Q: What does HSE06 give for N$_\text{O}$ in cuprite Cu$_2$O (net magnetization 2 μB (q = +1), 1 μB (q = 0)) (remark: such values missed their lab check)?
A: The emission linewidth at 0 K for electron capture by the +1 charge state is 0.12 eV.